We ran r2SCAN meta-GGA on Ga at the symmetric Σ17 [001] tilt grain boundary with (530) boundary plane in bcc Mo (substituting for Mo 3.0 Å from the boundary plane, one solute atom per 0.87 nm²) (remark: this method missed its lab check) and found that its segregation energy relative to a substitutional site in bulk Mo (negative = favorable segregation) is -0.25 eV.